Formula; Symmetry; expt.; Functional; K_0 [GPa]
LiRhZnSn; F-43m; -; r2SCAN; 115
KTi4AsO2Te2; P4/mmm; -; r2SCAN; 69
Ho3Cu3AlSi2; Cmc21; -; r2SCAN; 97
Re3TcGa2Al2Si4; P4mm; -; r2SCAN; 219
LiCa2AlSi2; Pmc21; -; r2SCAN; 54
Rb4LiSc2CuP4; I222; -; r²SCAN+rVV10; 32
LaMgNF2; P4/mmm; -; r2SCAN; 119
Tl4HfS4; P-1; -; r²SCAN+rVV10; 28
La4O4(O2)3; C2/m; -; r2SCAN; 61
orthorhombic gadolinium orthoferrite; -; bulk modulus 182 GPa (GdFeO3-type perovskite, isothermal, from high-pressure compression); r2SCAN; 190
NaZr2N2Cl2; R-3m; -; r2SCAN; 80
FeTi2VO6; P1; -; r²SCAN+U; 187